Formula  Space group  Theory  Average distance from Ru to its 4 nearest neighbors [angstrom]
Mn3FeRu2As3  Amm2  DFT (PBE)  2.449